{"compound": "Mg1 Pb4 S4 Se1", "space_group": "I4/m", "method": "r2SCAN", "V/N [Å^3/atom]": 25.6}